{"formula": "C8H20AsLiO4", "sg": "C2/c", "case": "12 GPa", "xc": "r²SCAN+D3(BJ)", "lowest q = 0 optical phonon frequency ν_opt (minus sign if imaginary) [1/cm]": 45.68}
{"formula": "Ba2AgPd3Al4", "sg": "P-4m2", "xc": "PET-OMAD-S (machine-learned potential)", "lowest q = 0 optical phonon frequency ν_opt (minus sign if imaginary) [1/cm]": 58.04}